Computed values

| formula | case | method | remark | avg. bond length (stretching bonds) [Å] |
|---|---|---|---|---|
| OH-terminated α-cristobalite SiO2(101) with 4.9 single Si-OH groups per nm² | band of the C-C stretch of CH3 bonded to C (mixed with the C-C stretch of CH bonded to two C and Ru; the higher in wavenumber of 2 such; one mode per cell) at the reacting site after the step O-H* + Ru(EtCp)(dmpd) → O-Ru(dmpd)* + EtCpH (dmpd = 2,4-dimethylpentadienyl), 1.6 nm² surface cell | rev-vdW-DF2 | the product may have lower forms | 1.507 |